Computed values

formula	case	theory	dipole moment [D]
gaseous MoF2Cl2	name: dichlorodifluoromolybdenum	ωB97M-V without VV10//ωB97X-D3(BJ)	0.30
gaseous ScCl3(OMe2)	name: trichloro(dimethyl ether)scandium	ωB97M-V without VV10//ωB97X-D3(BJ)	6.27
gaseous YCl3(NH3)	name: amminetrichloroyttrium	ωB97M-V without VV10//ωB97X-D3(BJ)	5.01
gaseous MoO2Cl	name: chlorodioxomolybdenum	ωB97M-V without VV10//ωB97X-D3(BJ)	1.96